{"compound": "AcNiIrO6", "space_group": "P312", "method": "r2SCAN+U shifted to the HSE06 gap", "calculated absorption onset relative to the band gap [eV]": 0.04, "direct absorption edge (α = 10 μm⁻¹) [eV]": 1.89, "coefficient of direct absorption for 589 nm light [per μm]": 25, "photovoltaic efficiency limit of a 0.5 μm film from direct optical transitions [%]": 27.7}
{"compound": "Cu2O5P", "space_group": "Pnnm", "method": "r2SCAN shifted to the HSE06 gap", "calculated absorption onset relative to the band gap [eV]": 0.01, "direct absorption edge (α = 10 μm⁻¹) [eV]": 1.63, "coefficient of direct absorption for 589 nm light [per μm]": 39, "photovoltaic efficiency limit of a 0.5 μm film from direct optical transitions [%]": 30.7}
{"compound": "Rb3AuSn4", "space_group": "Pmmn", "method": "r2SCAN shifted to the HSE06 gap", "calculated absorption onset relative to the band gap [eV]": 0.27, "direct absorption edge (α = 10 μm⁻¹) [eV]": 1.35, "coefficient of direct absorption for 589 nm light [per μm]": 27, "photovoltaic efficiency limit of a 0.5 μm film from direct optical transitions [%]": 23.6}
{"compound": "CuO6PoRa2", "space_group": "I4/mmm", "method": "r2SCAN shifted to the HSE06 gap", "calculated absorption onset relative to the band gap [eV]": 0.00, "direct absorption edge (α = 10 μm⁻¹) [eV]": 1.43, "coefficient of direct absorption for 589 nm light [per μm]": 35, "photovoltaic efficiency limit of a 0.5 μm film from direct optical transitions [%]": 27.7}
{"compound": "Rb4HgAs2 (rubidium mercury arsenide)", "space_group": "R-3m", "method": "r2SCAN+rVV10 shifted to the HSE06 gap", "calculated absorption onset relative to the band gap [eV]": 0.78, "direct absorption edge (α = 10 μm⁻¹) [eV]": 2.47, "coefficient of direct absorption for 589 nm light [per μm]": 1.5, "photovoltaic efficiency limit of a 0.5 μm film from direct optical transitions [%]": 15.4}
{"compound": "C13H10Cl2N2PdS", "space_group": "P-1", "method": "r2SCAN+rVV10 shifted to the HSE06 gap", "calculated absorption onset relative to the band gap [eV]": 0.04, "direct absorption edge (α = 10 μm⁻¹) [eV]": 2.54, "coefficient of direct absorption for 589 nm light [per μm]": 0.00, "photovoltaic efficiency limit of a 0.5 μm film from direct optical transitions [%]": 15.4}
{"compound": "AsHf2Rh2Sb", "space_group": "Pm", "method": "r2SCAN shifted to the HSE06 gap", "calculated absorption onset relative to the band gap [eV]": 0.04, "direct absorption edge (α = 10 μm⁻¹) [eV]": 2.25, "coefficient of direct absorption for 589 nm light [per μm]": 8.4, "photovoltaic efficiency limit of a 0.5 μm film from direct optical transitions [%]": 31.9}
{"compound": "Li2PbSnSeS3", "space_group": "Cm", "method": "r2SCAN shifted to the HSE06 gap + SOC", "calculated absorption onset relative to the band gap [eV]": 0.08, "direct absorption edge (α = 10 μm⁻¹) [eV]": 2.74, "coefficient of direct absorption for 589 nm light [per μm]": 0.00, "photovoltaic efficiency limit of a 0.5 μm film from direct optical transitions [%]": 17.3}
{"compound": "BrCaPZn", "space_group": "R-3m", "method": "r2SCAN+rVV10 shifted to the HSE06 gap", "calculated absorption onset relative to the band gap [eV]": 0.80, "direct absorption edge (α = 10 μm⁻¹) [eV]": 3.48, "coefficient of direct absorption for 589 nm light [per μm]": 0.00, "photovoltaic efficiency limit of a 0.5 μm film from direct optical transitions [%]": 4.1}
{"compound": "RbAuPo2", "space_group": "P4/mbm", "method": "r2SCAN+rVV10 shifted to the HSE06 gap", "calculated absorption onset relative to the band gap [eV]": 0.62, "direct absorption edge (α = 10 μm⁻¹) [eV]": 1.53, "photovoltaic efficiency limit of a 0.5 μm film from direct optical transitions [%]": 15.7}
{"compound": "GePdS2Se", "space_group": "C2/m", "method": "r2SCAN+rVV10 shifted to the HSE06 gap", "calculated absorption onset relative to the band gap [eV]": 0.32, "direct absorption edge (α = 10 μm⁻¹) [eV]": 2.62, "coefficient of direct absorption for 589 nm light [per μm]": 0.00, "photovoltaic efficiency limit of a 0.5 μm film from direct optical transitions [%]": 13.1}
{"compound": "K4RhIr3S8 (potassium rhodium iridium sulfide)", "space_group": "R-3m", "method": "r2SCAN shifted to the HSE06 gap", "calculated absorption onset relative to the band gap [eV]": 0.13, "direct absorption edge (α = 10 μm⁻¹) [eV]": 2.73, "coefficient of direct absorption for 589 nm light [per μm]": 0.69, "photovoltaic efficiency limit of a 0.5 μm film from direct optical transitions [%]": 18.4}
{"compound": "AgF2 (silver fluoride)", "space_group": "Cmce", "method": "r2SCAN shifted to the HSE06 gap", "calculated absorption onset relative to the band gap [eV]": 0.10, "direct absorption edge (α = 10 μm⁻¹) [eV]": 2.76, "coefficient of direct absorption for 589 nm light [per μm]": 0.00, "photovoltaic efficiency limit of a 0.5 μm film from direct optical transitions [%]": 7.8}
{"compound": "F2OV", "space_group": "P1", "method": "r2SCAN+U shifted to the HSE06 gap", "calculated absorption onset relative to the band gap [eV]": 0.02, "direct absorption edge (α = 10 μm⁻¹) [eV]": 2.65, "coefficient of direct absorption for 589 nm light [per μm]": 0.00, "photovoltaic efficiency limit of a 0.5 μm film from direct optical transitions [%]": 14.3}
{"compound": "O8PuSe2Sr", "space_group": "P-1", "method": "r2SCAN shifted to the HSE06 gap", "calculated absorption onset relative to the band gap [eV]": 0.09, "direct absorption edge (α = 10 μm⁻¹) [eV]": 3.78, "coefficient of direct absorption for 589 nm light [per μm]": 0.00, "photovoltaic efficiency limit of a 0.5 μm film from direct optical transitions [%]": 9.1}
{"compound": "Sr2OsO6 (strontium osmium oxide)", "space_group": "P21/c", "method": "r2SCAN shifted to the HSE06 gap", "calculated absorption onset relative to the band gap [eV]": 0.29, "direct absorption edge (α = 10 μm⁻¹) [eV]": 3.07, "coefficient of direct absorption for 589 nm light [per μm]": 0.00, "photovoltaic efficiency limit of a 0.5 μm film from direct optical transitions [%]": 8.9}